DFT results

Mg24CdZn7Te32 (space group P-43m) / HSEsol / computed energy band gap 2.7 eV